Calculated properties

We ran WC on niobium phosphide (NbP) (P6_3/mmc, No. 194) (initialized in the NiAs-type phase) (remark: doubtful: it includes the strain energy of another functional's geometry) and found that its E − E(I41md) is 54.91 meV/atom.
We ran PET-MAD-S 1.6 (machine-learned potential) on niobium arsenide (NbAs) (Fm-3m, No. 225) and found that its E − E(I41md) is 487.0 meV/atom.
When tantalum arsenide (TaAs) (P6_3mc, No. 186) is calculated with SCAN (remark: doubtful: it includes the strain energy of another functional's geometry), the E − E(I41md) is 783.0 meV/atom.
When NbN (Fm-3m) is calculated with WC (remark: doubtful: it includes the strain energy of another functional's geometry), the E − E(I41md) is 138.3 meV/atom.